DFT results

According to PBEsol on HSE06 geometries, the point defect Zn_{i} in diamond-cubic germanium (#227) (at the measured lattice, charge +1, spin 1/2, about Td symmetry, nucleus: Ge with 4 Ge at 2.45 to 2.51 Å and 1 Zn at 2.57 Å, 2.57 Å from the atom with the most spin, mean of 4 alike) (remark: probably depends on the cell's size; the isotropic part lacks core polarization) has an isotropic component of the germanium-73 hyperfine tensor of -29.7 MHz and a ⁷³Ge axial hyperfine parameter b (defined by A∥ = a + 2b) of -0.04 MHz.